{"formula": "CaSnO₃", "sg": "Pnma", "xc": "PBEsol", "formation energy from the elements [eV/atom]": -2.34}
{"formula": "AuCd-type MoPt", "xc": "optB86b-vdW", "formation energy from the elements [eV/atom]": -0.34}
{"formula": "B35 FeGe", "xc": "r2SCAN0", "formation energy from the elements [eV/atom]": 0.06}
{"formula": "Na2ZnGe2Se6", "sg": "I4/mcm", "xc": "PBE0", "formation energy from the elements [eV/atom]": -0.73}
{"formula": "perovskite KCoF₃", "sg": "Pm3̄m", "xc": "revTPSS", "formation energy from the elements [eV/atom]": -2.16}
{"formula": "omeiite (OsAs₂)", "xc": "r2SCAN+D3", "formation energy from the elements [eV/atom]": -0.31}
{"formula": "NbF₅", "sg": "C2/m", "xc": "r2SCANh", "formation energy from the elements [eV/atom]": -3.37, "lab value": "formation enthalpy -1813.8 kJ/mol (298 K)"}
{"formula": "B1 CeS", "xc": "BLYP", "formation energy from the elements [eV/atom]": -2.09, "lab value": "formation enthalpy -459.4 kJ/mol (298 K)"}
{"formula": "BaV₆O₁₁", "sg": "P6₃/mmc", "xc": "r2SCAN+D4", "formation energy from the elements [eV/atom]": -2.83}
{"formula": "rutile MnF₂", "sg": "P4₂/mnm", "xc": "r2SCAN+rVV10", "formation energy from the elements [eV/atom]": -2.91, "lab value": "formation enthalpy -189 kcal/mol (single crystal, 298 K)"}
{"formula": "Bi₁₂GeO₂₀", "sg": "I23", "xc": "PBEsol", "formation energy from the elements [eV/atom]": -1.32}
{"formula": "EuB₆", "sg": "Pm3̄m", "xc": "r2SCAN+D4", "formation energy from the elements [eV/atom]": -0.56}
{"formula": "α-InCl", "xc": "r2SCAN0", "formation energy from the elements [eV/atom]": -0.99, "lab value": "formation enthalpy -186.2 kJ/mol (298.15 K)"}
{"formula": "sulvanite Cu3NbS4", "sg": "P-43m", "xc": "PBE", "formation energy from the elements [eV/atom]": -0.62}
{"formula": "K₄Ge(P₂S₆)₂", "sg": "C2/c", "xc": "rev-vdW-DF2", "formation energy from the elements [eV/atom]": -0.70}
{"formula": "Cs₂AgInCl₆ double perovskite", "xc": "LAK", "formation energy from the elements [eV/atom]": -1.83}
{"formula": "PrRu₄P₁₂", "sg": "Im3̄", "xc": "BEEF-vdW", "formation energy from the elements [eV/atom]": -0.62}
{"formula": "rock-salt SmTe", "case": "4f electrons not frozen in the core", "xc": "r2SCAN", "formation energy from the elements [eV/atom]": -1.95}
{"formula": "MgCu2-type CaAl₂", "xc": "revPBE", "formation energy from the elements [eV/atom]": -0.31, "lab value": "formation enthalpy -0.346 eV/atom"}
{"formula": "CdGeP₂ chalcopyrite", "xc": "PBE+D3", "formation energy from the elements [eV/atom]": -0.09, "lab value": "formation enthalpy -97.2 kJ/mol"}
{"formula": "ScAg₂", "sg": "I4/mmm", "xc": "HSEsol", "formation energy from the elements [eV/atom]": -0.33}
{"formula": "HoB2", "sg": "P6/mmm", "xc": "RPBE", "formation energy from the elements [eV/atom]": -0.57}
{"formula": "SmPd₂Al₃", "sg": "P6/mmm", "xc": "LAK", "formation energy from the elements [eV/atom]": -0.81}
{"formula": "YCu₂", "sg": "Imma", "xc": "BEEF-vdW", "formation energy from the elements [eV/atom]": -0.29}